Computed values

We ran PBEsol on fcc Pd and found that its Drude plasma energy (mean over directions) is 7.470 eV and its resistivity times mean free path, ρλ (mean over directions) is 4.076 10⁻¹⁶ Ω m². Experiment gives it a plasma energy of 6.5 eV (crystalline, Drude range up to 0.16 eV, damping 0.16 eV, optical).
When Pt (Fm-3m) is calculated with PBE, the Drude plasma energy (mean over directions) is 8.482 eV and the resistivity times mean free path, ρλ (mean over directions) is 3.596 10⁻¹⁶ Ω m². As measured, it has a plasma energy of 5.15 eV (fcc, optical).